Simulation summary

formula; symmetry; case; theory; remark; result
α-Al2O3; R-3c; C on O's site next to Zn on Al's site, charge +2, spin 1/2, about C1 symmetry, nucleus: O with 1 C at 1.42 Å and 3 Al at 1.90 to 2.16 Å, 1.42 Å from the atom with the most spin; HSE06; -; "isotropic part of the ¹⁷O hyperfine tensor -9.45 MHz; ¹⁷O anisotropic hfi parameter (A∥ − a)/2 -13.9 MHz; ¹⁷O quadrupolar coupling constant CQ -7.77 MHz; asymmetry parameter η 0.46; Voronoi spin population of the atom 0.073 electrons; net s-electron spin within the atom's projector augmented-wave sphere 0.001 electrons"
monoclinic ZrO2; P21/c; Rh on Zr's site, charge -2, spin 1/2, about C1 symmetry, nucleus: O with 2 Zr at 2.00 to 2.11 Å and 1 Rh at 2.15 Å, 2.15 Å from the atom with the most spin; r2SCAN on HSE06 geometries; "this charge is never the stable one; in a test radical the isotropic part was over 25% off the all-electron value"; "isotropic part of the ¹⁷O hyperfine tensor -26.0 MHz; ¹⁷O anisotropic hfi parameter (A∥ − a)/2 -2.40 MHz"
monoclinic hafnium oxide; P2₁/c, monoclinic; lutetium at the hafnium position (Lu_{Hf}), charge 0, spin 1/2, about C1 symmetry, nucleus: O with 3 Hf at 2.04 to 2.20 Å, 2.69 Å from the atom with the most spin; PBEsol on HSE06 geometries; a lower, rearranged state exists; "isotropic part of the ¹⁷O hyperfine tensor -6.66 MHz; ¹⁷O anisotropic hfi parameter (A∥ − a)/2 -12.4 MHz; ¹⁷O quadrupolar coupling constant CQ -1.52 MHz; Voronoi spin population of the atom 0.079 electrons"